Cu3MnO5 (C2221) by r2SCAN meta-GGA => density 6.27 g/cc, signed distance to the hull of all other phases (positive above) 196 meV/atom, cohesive energy 4.21 eV per atom, N(E_F) 0.21 per eV per atom
antifluorite Sr2Si by DD-RSH-CAM with spin-orbit coupling => calculated minimum direct energy gap less the fundamental gap with the dielectric-dependent range-separated hybrid DD-RSH-CAM 0.00 eV
Ca2KCsF6 (#225), spin polarization neglected by r2SCAN meta-GGA => average volume per atom 17.9 A^3/atom
AlSCl (Pmn21) by r2SCAN+rVV10 => average volume per atom 23.5 A^3/atom
Ga6Ce (#125) by r2SCAN meta-GGA => E_form -0.37 eV per atom
Ir3CeB2 (#191) by r2SCAN meta-GGA => E_form -0.75 eV per atom
PtLa2CaO6 (#14) by HSE06 hybrid DFT => calculated direct band gap 4.12 eV
rhombohedral BiAlO3 (R3c) by r2SCAN meta-GGA => density 8.47 g/cc, signed distance to the hull of all other phases (positive above) 53 meV/atom, cohesive energy 5.14 eV per atom; vs experiment: density = 8.201 g/cm³ (perovskite, from unit-cell volume)